* In3TeSe3 (space group R-3), (0001) surface, ending in 3 Se over 3 In: r2SCAN+rVV10 outer atoms move out from slab middle (Se) 0.00 Å
* InPd2Ca5 (space group I4/mcm), (001)-oriented surface, half a plane of In termination above 2 Ca: DFT (r2SCAN) outer atoms move out from slab middle (In) -0.28 Å
* Ti4CrC5 (space group R-3m), (0001) surface, ending in half a plane of Cr over C: DFT (r2SCAN) outer atoms move out from slab middle (Cr) -0.30 Å
* Zn3Y2Ge (space group Fmmm), (111)-oriented surface, ZnGe termination above 2 Y: DFT (r2SCAN) outer atoms move out from slab middle (Zn) -0.27 Å, outer atoms move out from slab middle (Ge) -0.15 Å
* Sn7La3 (space group Cmmm), (010)-oriented surface, Sn termination above La: DFT (r2SCAN) outer atoms move out from slab middle (Sn) -0.79 Å
* Mg3Y2La3 (space group Immm), (011)-oriented surface, half a plane of Mg termination above La and Y: DFT (r2SCAN) outer atoms move out from slab middle (Mg) -0.17 Å
* potassium heptafluoroprotactinate(V) (space group C2/c), (001)-oriented surface, half a plane of F termination above half a plane of F and F: DFT (r2SCAN) outer atoms move out from slab middle (F) -0.23 Å
* Al2MgSi2 (space group P-3m1), (10-11)-oriented surface, Al termination above Si: DFT (r2SCAN) outer atoms move out from slab middle (Al) -0.28 Å
* ScYS3 (space group Pnma), (121)-oriented surface, S termination above 2 S, S and S: DFT (r2SCAN) outer atoms move out from slab middle (S) 0.07 Å
* ErO2H2Cl (space group P21/m), (100)-oriented surface, O termination above H: r2SCAN+rVV10 outer atoms move out from slab middle (O) -0.02 Å
* MnLaSiN (space group P4/nmm), (100)-oriented surface, MnLaSiN termination above MnLaSiN: DFT (r2SCAN) outer atoms move out from slab middle (La) -0.16 Å, outer atoms move out from slab middle (Mn) 0.06 Å, outer atoms move out from slab middle (Si) 0.13 Å, outer atoms move out from slab middle (N) -0.30 Å
* Cu5O12P2 (space group P-1), (120)-oriented surface, half a plane of O termination above O, half a plane of O and CuO2P: DFT (r2SCAN) outer atoms move out from slab middle (O) 0.15 Å
* Pd2Si (space group Pnma), (001) surface, ending in Pd over Si: DFT (r2SCAN) outer atoms move out from slab middle (Pd) -0.14 Å
* NiS6F2 (space group C2/m), (010)-oriented surface, F termination above 2 S: r2SCAN+rVV10 outer atoms move out from slab middle (F) -0.08 Å
* anti-ThCr2Si2-type BiLa2O2, (103)-oriented surface, O termination above La2Bi: DFT (r2SCAN) outer atoms move out from slab middle (O) -0.01 Å
* SVPO (space group C2/m), (201)-oriented surface, 2 Ag termination above O: DFT (r2SCAN) outer atoms move out from slab middle (Ag) -0.48 Å
* Ni4ErB (space group P6/mmm), (10-11)-oriented surface, half a plane of Er termination above Ni: DFT (r2SCAN) outer atoms move out from slab middle (Er) -0.09 Å
* Ti6O (space group P-31c), (11-22)-oriented surface, 3 Ti termination above O: DFT (r2SCAN) outer atoms move out from slab middle (Ti) -0.09 Å
* PbLi3KO4 (space group P-1), (120)-oriented surface, Li termination above Li, Li and 3 O: DFT (r2SCAN) outer atoms move out from slab middle (Li) -0.07 Å
* C26H22Bi2Br6S4 (space group P-1), (-113)-oriented surface, Br (out of H4Br) termination above H, H2S, 4 H (out of H4Br) and 2 C: r2SCAN+rVV10 outer atoms move out from slab middle (Br) -0.09 Å
* NdK2P2S7 (space group P21/c), (10-2)-oriented surface, K termination above S: r2SCAN+rVV10 outer atoms move out from slab middle (K) -0.55 Å
* Au2Sr (space group Imma), (101)-oriented surface, Sr termination above 2 Au: DFT (r2SCAN) outer atoms move out from slab middle (Sr) -0.37 Å
* PNF2 (space group Cmc21), (010)-oriented surface, 2 F termination above P: r2SCAN+rVV10 outer atoms move out from slab middle (F) -0.02 Å
* Au3YCa2 (space group Cmmm), (110)-oriented surface, half a plane of Au termination above Ca, Au and Y: DFT (r2SCAN) outer atoms move out from slab middle (Au) -0.29 Å
* Gd3GaO6 (space group Cmc21), (010) surface, ending in 2 O over O and 3 Gd: DFT (r2SCAN) outer atoms move out from slab middle (O) -0.42 Å
* ScHf2Zr3N6 (space group C2/m), (10-1) surface, ending in ScHf2Zr3N6 over ScHf2Zr3N6: DFT (r2SCAN) outer atoms move out from slab middle (N) 0.04 Å, outer atoms move out from slab middle (Zr) -0.12 Å, outer atoms move out from slab middle (Hf) -0.12 Å, outer atoms move out from slab middle (Sc) -0.06 Å
* PdScSi (space group Pnma), (001)-oriented surface, Pd termination above Si: DFT (r2SCAN) outer atoms move out from slab middle (Pd) -0.18 Å
* C4H6O7Sr (space group P21), (100) surface, ending in O over half a plane of H and H: r2SCAN+rVV10 outer atoms move out from slab middle (O) -0.17 Å
* InYTeSe (space group R3m), (11-20)-oriented surface, InYTeSe termination above InYTeSe: r2SCAN+rVV10 outer atoms move out from slab middle (Y) -0.37 Å, outer atoms move out from slab middle (In) 0.35 Å, outer atoms move out from slab middle (Se) 0.03 Å, outer atoms move out from slab middle (Te) 0.20 Å
* Bi2ErO4Cl (space group P4/mmm), (102)-oriented surface, O termination above O and Bi: DFT (r2SCAN) outer atoms move out from slab middle (O) -0.24 Å
* Sr6FeC2N7 (space group P21212), (010)-oriented surface, half a plane of N termination above C, N, Sr, Sr, SrN, FeN, SrN, Sr, Sr, N, C, 2 N and C: DFT (r2SCAN) outer atoms move out from slab middle (N) -0.60 Å
* CuBi2KS4 (space group Cmc21), (100)-oriented surface, half a plane of CuBi2KS4 termination above CuBi2KS4: DFT (r2SCAN) outer atoms move out from slab middle (Cu) -0.62 Å, outer atoms move out from slab middle (Bi) -0.22 Å, outer atoms move out from slab middle (K) -0.11 Å